Simulation summary

Task: estimate the rev-vdW-DF2//r2SCAN+rVV10 result for a full inhibitor layer of benzotriazole (bound by benzotriazole + OH* → C6H4N3* + H2O) on amorphous SiO2 with 4.1 OH per nm² (1.45 nm² cell, 2.1 molecules per nm²) (remark: r2SCAN+rVV10 missed its lab check on layers' densities and losses; one patch of a glass that a learned potential made; the full layer is unfavourable at 200 °C and 100 Pa; the slab has a lower form).
Answer: mean energy of reaction per molecule 0.26 eV and energy change on re-adsorption of the most loosely bound inhibitor molecule 0.33 eV

Q: What does HSE06-D3(BJ)//r2SCAN+rVV10 give for a full inhibitor layer of 2,2,6,6-tetramethyl-3,5-heptanedione (enol) (bound by Hthd + OH* → C11H19O2* + H2O) on amorphous Al2O3 with 7.2 OH per nm² (1.11 nm² cell, 1.8 molecules per nm²) (remark: r2SCAN+rVV10 missed its lab check on layers' densities and losses; one patch of a glass that a learned potential made; the slab has a lower form)?
A: The mean energy of reaction per molecule is -0.94 eV and the energy change on re-adsorption of the most loosely bound inhibitor molecule is -0.90 eV.